Calculated properties

When an orthorhombic (Pca2_1) Hf0.5Zr0.5O2(001) ferroelectric capacitor with Ti-terminated TiN(111) electrodes at zero bias (8 cation planes thick, ordered alloy, rock-salt TiN strained to fit the film, single domain, polarization counted from cubic fluorite, with Sn in place of all the outermost cations at its top interface, polarized away from the top interface, at the interface that the polarization points away from) is calculated with r²SCAN+rVV10 (remark: not checked against measurements; an interface reacted; the film became distorted at an interface; the film reconstructed here), the areal density of contacts from the film's O to the electrode's Ti is 22.7 per nm², the shortest length of contacts from the film's O to the electrode's Ti is 1.93 Å, the mean length of contacts from the film's O to the electrode's Ti is 2.03 Å, the areal density of contacts from the film's Sn to the electrode's Ti is 18.9 per nm², the shortest length of contacts from the film's Sn to the electrode's Ti is 2.96 Å and the mean length of contacts from the film's Sn to the electrode's Ti is 3.20 Å.